According to TASK, Ti in P6/mmm (+0.75% uniaxial strain along [0001]) has a near-Fermi-level density of states (DOS, window half-width ≈ 0.2 eV) of 0.704 states/eV per atom and an average vF of 2.444 10⁵ m/s.

According to WC, YCo3B2 in P6/mmm (at 10 GPa) has a near-Fermi-level density of states (DOS, window half-width ≈ 0.2 eV) of 0.507 states/eV per atom.

At the GGA-PBEsol level, Hf2Si in I4/mcm, No. 140 (-1% uniaxial deformation along [110]) shows a near-Fermi-level density of states (DOS, window half-width ≈ 0.2 eV) of 0.420 states/eV per atom, a strain energy of 1.381 meV atom⁻¹ and a σ_uniaxial (tensile > 0) of -2.387 GPa.

At the TM level, Co5Pt in Cmmm shows a near-Fermi-level density of states (DOS, window half-width ≈ 0.2 eV) of 1.052 states/eV per atom, a spin polarization P close to the Fermi level of -71.50 % and a largest single-site spin moment (m_max) of 1.788 Bohr magnetons.

According to PBEsol+SOC, WVNbTi in F-43m, No. 216 has a near-Fermi-level density of states (DOS, window half-width ≈ 0.2 eV) of 1.682 states/eV per atom and an average vF of 3.747 10⁵ m/s.

At the AM05 level, CuAl7 in C2/m shows a near-Fermi-level density of states (DOS, window half-width ≈ 0.2 eV) of 0.376 states/eV per atom.

According to AM05, SnCrS2 in R-3m, No. 166 (remark: not the ground state) has a near-Fermi-level density of states (DOS, window half-width ≈ 0.2 eV) of 0.482 states/eV per atom, an average vF of 4.186 10⁵ m/s, a spin polarization P close to the Fermi level of 71.61 % and a largest single-site spin moment (m_max) of 2.744 Bohr magnetons.

According to GGA-PBEsol, Nb4MoN5 in P-6m2, No. 187 has a near-Fermi-level density of states (DOS, window half-width ≈ 0.2 eV) of 0.236 states/eV per atom, an arithmetic mean of the Voigt and Reuss shear moduli of 225.9 GPa, a Hill-averaged Young's modulus of 556.7 GPa, a c11 of 631.4 GPa, a c12 of 188.2 GPa and a c13 of 174.9 GPa.

According to GGA-PBEsol, Nb3MoRu2 in Cmmm has a near-Fermi-level density of states (DOS, window half-width ≈ 0.2 eV) of 0.756 states/eV per atom, an arithmetic mean of the Voigt and Reuss shear moduli of 91.62 GPa, a Hill-averaged Young's modulus of 245.0 GPa, a Voigt-Reuss-Hill Poisson ratio ν_VRH of 0.337, a polycrystalline longitudinal sound velocity of 6.054 km s⁻¹ and a polycrystalline transverse sound velocity of 3.002 km s⁻¹.

According to r2SCAN+SOC, Fe3V in Pm-3m, No. 221 (+1% [111] uniaxial strain, lateral dimensions fixed) (remark: doubtful) has a near-Fermi-level density of states (DOS, window half-width ≈ 0.2 eV) of 0.890 states/eV per atom, a largest single-site spin moment (m_max) of 2.393 Bohr magnetons and a maximum on-site orbital magnetic moment (absolute value) of 0.066 Bohr magnetons.

According to OFR2, In4AuAg in P4/mmm, No. 123 has a near-Fermi-level density of states (DOS, window half-width ≈ 0.2 eV) of 0.379 states/eV per atom.

At the mBEEF level, δ′-NbN in P6_3/mmc, No. 194 shows a near-Fermi-level density of states (DOS, window half-width ≈ 0.2 eV) of 0.191 states/eV per atom and an average vF of 4.574 10⁵ m/s.

According to WC, YZnMg in P-62m, No. 189 has a near-Fermi-level density of states (DOS, window half-width ≈ 0.2 eV) of 0.995 states/eV per atom.

According to r2SCAN meta-GGA, Zr2OS in P6_3/mmc, No. 194 has a near-Fermi-level density of states (DOS, window half-width ≈ 0.2 eV) of 0.353 states/eV per atom.

At the SCAN level, Ag3Pd5 in Cmmm, No. 65 (+1.6% uniaxial deformation along [010]) shows a near-Fermi-level density of states (DOS, window half-width ≈ 0.2 eV) of 0.751 states/eV per atom.

According to HSE06 hybrid DFT, Mo2V3 in R-3m, No. 166 (-2.25% uniaxial deformation along [0001]) has a near-Fermi-level density of states (DOS, window half-width ≈ 0.2 eV) of 0.614 states/eV per atom, a strain energy of 4.126 meV atom⁻¹ and a σ_uniaxial (tensile > 0) of -3.850 GPa.